At the GGA-PBE level, ZrMg<sub>4</sub>N<sub>4</sub> (P-43m) ((001) biaxial strain, ε<sub>∥</sub> = +1.5%, ε<sub>⊥</sub> = 0) (remark: without LO-TO splitting) shows an ω<sub>max</sub>(Γ) of 619 cm-1.